First-principles data

Within GGA-PBEsol, LiN (Pmmm) is found to have a logarithmic mean energy of the phonons that couple of 32.4 meV and a product of λ and the phonons' mean square energy of 640 meV².
Within GGA-PBEsol, SrBeGe (P63/mmc) is found to have a logarithmic mean energy of the phonons that couple of 19.9 meV and a product of λ and the phonons' mean square energy of 242 meV².
β-tin-type indium monoantimonide was studied in GGA-PBEsol, where its logarithmic mean energy of the phonons that couple equals 5.9 meV, its London penetration depth without defects equals 35 nm, its coherence length without defects equals 192 nm, its spread of the superconducting gap over the Fermi surface equals 110 % and its product of λ and the phonons' mean square energy equals 68 meV².
AcMg<sub>2</sub> (P6<sub>3</sub>/mmc) was studied in GGA-PBEsol, where its logarithmic mean energy of the phonons that couple equals 7.7 meV, its London penetration depth without defects equals 99 nm, its coherence length without defects equals 43 nm, its spread of the superconducting gap over the Fermi surface equals 22 % and its product of λ and the phonons' mean square energy equals 120 meV².
YTe<sub>2</sub> (P4/nmm) was studied in GGA-PBEsol, where its logarithmic mean energy of the phonons that couple equals 8.9 meV, its London penetration depth without defects equals 48 nm, its coherence length without defects equals 2885 nm and its product of λ and the phonons' mean square energy equals 53 meV².
Within GGA-PBEsol, ScAlC (Cmcm) is found to have a logarithmic mean energy of the phonons that couple of 39.1 meV and a product of λ and the phonons' mean square energy of 345 meV².
Within GGA-PBEsol, NaSn<sub>2</sub>Sb<sub>2</sub> (R-3m) is found to have a logarithmic mean energy of the phonons that couple of 5.9 meV, a London penetration depth without defects of 84 nm, a coherence length without defects of 84 nm, a spread of the superconducting gap over the Fermi surface of 26 % and a product of λ and the phonons' mean square energy of 81 meV².
LiCoNbSe<sub>4</sub> (P3m1) was studied in GGA-PBEsol, where its logarithmic mean energy of the phonons that couple equals 10.6 meV, its London penetration depth without defects equals 124 nm, its coherence length without defects equals 30 nm, its spread of the superconducting gap over the Fermi surface equals 133 % and its product of λ and the phonons' mean square energy equals 210 meV².
Within GGA-PBEsol, Mg<sub>2</sub>HfTl (P4/mmm) is found to have a logarithmic mean energy of the phonons that couple of 11.3 meV and a product of λ and the phonons' mean square energy of 60 meV².
LaGaSb<sub>2</sub> (C222<sub>1</sub>) was studied in GGA-PBEsol, where its logarithmic mean energy of the phonons that couple equals 11.0 meV and its product of λ and the phonons' mean square energy equals 66 meV².
Within GGA-PBEsol, TlCu<sub>4</sub>Se<sub>3</sub> (P4/mmm) is found to have a logarithmic mean energy of the phonons that couple of 8.4 meV and a product of λ and the phonons' mean square energy of 41 meV².
MgZrHg6 (Fm-3m) was studied in GGA-PBEsol, where its logarithmic mean energy of the phonons that couple equals 7.0 meV, its London penetration depth without defects equals 52 nm, its coherence length without defects equals 507 nm, its spread of the superconducting gap over the Fermi surface equals 53 % and its product of λ and the phonons' mean square energy equals 53 meV².
MgSn3SbTe3 (Pm-3m) was studied in GGA-PBEsol, where its logarithmic mean energy of the phonons that couple equals 9.5 meV, its London penetration depth without defects equals 49 nm, its coherence length without defects equals 5751 nm and its product of λ and the phonons' mean square energy equals 48 meV².
Within GGA-PBEsol, ScRhGeH (P4/nmm) is found to have a logarithmic mean energy of the phonons that couple of 23.6 meV, a London penetration depth without defects of 64 nm, a coherence length without defects of 288 nm, a spread of the superconducting gap over the Fermi surface of 48 % and a product of λ and the phonons' mean square energy of 755 meV².
Au2HgTl2Bi (R3m) was studied in GGA-PBEsol, where its logarithmic mean energy of the phonons that couple equals 4.8 meV, its London penetration depth without defects equals 49 nm, its coherence length without defects equals 506 nm, its spread of the superconducting gap over the Fermi surface equals 12 % and its product of λ and the phonons' mean square energy equals 29 meV².
Within GGA-PBEsol, LaIrAs (I41md) is found to have a logarithmic mean energy of the phonons that couple of 8.7 meV, a London penetration depth without defects of 91 nm, a coherence length without defects of 58 nm, a spread of the superconducting gap over the Fermi surface of 39 % and a product of λ and the phonons' mean square energy of 114 meV².
MoAlSi (Fdd2) was studied in GGA-PBEsol, where its logarithmic mean energy of the phonons that couple equals 24.9 meV and its product of λ and the phonons' mean square energy equals 283 meV².
LiRh<sub>6</sub>SiP<sub>3</sub> (P-6m2) was studied in GGA-PBEsol, where its logarithmic mean energy of the phonons that couple equals 18.6 meV, its London penetration depth without defects equals 83 nm, its coherence length without defects equals 551 nm and its product of λ and the phonons' mean square energy equals 248 meV².
LuScS<sub>2</sub> (R-3m) was studied in GGA-PBEsol, where its logarithmic mean energy of the phonons that couple equals 14.8 meV, its London penetration depth without defects equals 39 nm, its coherence length without defects equals 127 nm, its spread of the superconducting gap over the Fermi surface equals 61 % and its product of λ and the phonons' mean square energy equals 270 meV².
Within r²SCAN, Mg<sub>2</sub>AlB<sub>6</sub> (P6/mmm) is found to have a logarithmic mean energy of the phonons that couple of 63.7 meV, a London penetration depth without defects in r2SCAN of 37 nm, a coherence length without defects in r2SCAN of 477 nm, a spread of the superconducting gap over the Fermi surface in r2SCAN of 419 % and a product of λ and the phonons' mean square energy in r2SCAN of 2270 meV².
Within GGA-PBEsol, LaBe (P63/mmc) is found to have a logarithmic mean energy of the phonons that couple of 11.6 meV, a London penetration depth without defects of 54 nm, a coherence length without defects of 2955 nm and a product of λ and the phonons' mean square energy of 191 meV².
Within r²SCAN, MgAl3 (Pm-3m) is found to have a logarithmic mean energy of the phonons that couple of 25.1 meV, a London penetration depth without defects in r2SCAN of 24 nm, a coherence length without defects in r2SCAN of 3766 nm and a product of λ and the phonons' mean square energy in r2SCAN of 301 meV².
Within GGA-PBEsol, La<sub>2</sub>SeI (R-3m) is found to have a logarithmic mean energy of the phonons that couple of 7.4 meV, a London penetration depth without defects of 58 nm, a coherence length without defects of 490 nm, a spread of the superconducting gap over the Fermi surface of 80 % and a product of λ and the phonons' mean square energy of 56 meV².
Within GGA-PBEsol, Ti<sub>2</sub>RhB<sub>2</sub> (Cmmm) is found to have a logarithmic mean energy of the phonons that couple of 24.1 meV, a London penetration depth without defects of 49 nm, a coherence length without defects of 575 nm, a spread of the superconducting gap over the Fermi surface of 92 % and a product of λ and the phonons' mean square energy of 559 meV².
Ra<sub>4</sub>AuHg<sub>2</sub>Tl (R-3m) was studied in GGA-PBEsol, where its logarithmic mean energy of the phonons that couple equals 5.1 meV, its London penetration depth without defects equals 58 nm, its coherence length without defects equals 1343 nm and its product of λ and the phonons' mean square energy equals 17 meV².
Within GGA-PBEsol, half-Heusler ZrRuSb is found to have a logarithmic mean energy of the phonons that couple of 15.4 meV, a London penetration depth without defects of 64 nm, a coherence length without defects of 40 nm, a spread of the superconducting gap over the Fermi surface of 29 % and a product of λ and the phonons' mean square energy of 232 meV².
KGa<sub>2</sub>Ge<sub>2</sub> (I4/mmm) was studied in GGA-PBEsol, where its logarithmic mean energy of the phonons that couple equals 12.1 meV, its London penetration depth without defects equals 48 nm, its coherence length without defects equals 1888 nm and its product of λ and the phonons' mean square energy equals 100 meV².
Within GGA-PBEsol, Li<sub>4</sub>MoB<sub>4</sub> (P-3m1) is found to have a logarithmic mean energy of the phonons that couple of 32.5 meV, a London penetration depth without defects of 44 nm, a coherence length without defects of 674 nm, a spread of the superconducting gap over the Fermi surface of 215 % and a product of λ and the phonons' mean square energy of 969 meV².
Within GGA-PBEsol, TlPbSnTe<sub>3</sub> (P3m1) is found to have a logarithmic mean energy of the phonons that couple of 6.3 meV, a London penetration depth without defects of 74 nm, a coherence length without defects of 91 nm, a spread of the superconducting gap over the Fermi surface of 36 % and a product of λ and the phonons' mean square energy of 62 meV².
Within GGA-PBEsol, LiPt<sub>2</sub>Ga (I4/mmm) is found to have a logarithmic mean energy of the phonons that couple of 12.8 meV and a product of λ and the phonons' mean square energy of 67 meV².
BaAu (Fm-3m) was studied in GGA-PBEsol, where its logarithmic mean energy of the phonons that couple equals 6.5 meV and its product of λ and the phonons' mean square energy equals 17 meV².
CuBe<sub>3</sub> (P6<sub>3</sub>/mmc) was studied in r²SCAN, where its logarithmic mean energy of the phonons that couple equals 36.9 meV, its London penetration depth without defects in r2SCAN equals 29 nm, its coherence length without defects in r2SCAN equals 894 nm, its spread of the superconducting gap over the Fermi surface in r2SCAN equals 62 % and its product of λ and the phonons' mean square energy in r2SCAN equals 1004 meV².